DFT results

Q: What does r²SCAN+D4 give for Bi1 Br3 (space group P6_3/m, No. 176)?
A: The density is 5.44 g/cm³ and the energy above competing phases is 55 meV/atom.
Measurements on Bi1 Br3 (P21/c) find a density of 5.604 g/cm³.